Calculated properties

RPBE//rev-vdW-DF2 run on loss of one H atom from adsorbed N2H4 to the Ir(111) surface, leaving NH2NH* and H*, at a NH precoverage of 3.9 per nm², lateral cell area: 1.03 nm² (remark: the layer has a lower arrangement that the search missed; the search may have missed a lower arrangement of the layer; any barrier to entering the layer is left out) finished: transition-state energy referenced to the vapor-phase reactant = 0.51 eV
rev-vdW-DF2 run on HCl* → Cl* + H* on O-precovered Mo(110) (10.7 O/nm²), lateral cell area: 1.12 nm² (remark: this method missed its lab check on clean surfaces' barriers; the layer has a lower arrangement that the search missed; any barrier to entering the layer is left out; the saddle is mainly another motion than the bond's breaking) finished: transition-state energy referenced to the vapor-phase reactant = -0.19 eV
rev-vdW-DF2 run on loss of one H atom from adsorbed CH3CH2OH to the Rh(111) surface, leaving CH3CHOH* and H*, at a CO precoverage of 9.9 per nm², lateral cell area: 1.01 nm² (remark: this method missed its lab check on clean surfaces' barriers; the barrier may be too high, as the path starts above the reactants' lowest state; the barrier may be too low, as DFT didn't follow the whole path; any barrier to entering the layer is left out) finished: transition-state energy referenced to the vapor-phase reactant = -0.14 eV
rev-vdW-DF2 run on reaction RuCp2* → Ru(cyclo[CCHCHCHCH])(Cp)* + H* on Ru(0001) precovered with 1.9 (Cp) per nm², lateral cell area: 1.59 nm² (remark: this method missed its lab check on clean surfaces' barriers; any barrier to entering the layer is left out) finished: transition-state energy referenced to the vapor-phase reactant = -0.57 eV
optB88-vdW//rev-vdW-DF2 run on reaction AlH3(N(CH3)3)* → AlH2(N(CH3)3)* + H* on Al/Sc-terminated Al3Sc(111) precovered with 16.4 Al per nm², lateral cell area: 1.16 nm² (remark: the same calculation in rev-vdW-DF2 missed its lab check on clean surfaces' barriers; the barrier may be too high, as the path starts above the reactants' lowest state; the surface itself rearranges) finished: transition-state energy referenced to the vapor-phase reactant = -0.76 eV
RPBE//rev-vdW-DF2 run on the reaction Al(C2H5)3* → Al(C2H5)2* + C2H5* on Al-terminated θ-CuAl2(001) precovered with 4.1 C2H5 per nm², 1.46 nm² cell (remark: the layer rearranges into a higher form than its reference, and a lower one may exist; getting through the layer probably has a higher barrier) finished: transition-state energy referenced to the vapor-phase reactant = 2.05 eV
RPBE//rev-vdW-DF2 run on reaction Mo(N(CH3)2)4* → Mo(CH3NCH2)(N(CH3)2)3* + H* on Si-terminated tetragonal MoSi2(112) finished: transition-state energy referenced to the vapor-phase reactant = 1.52 eV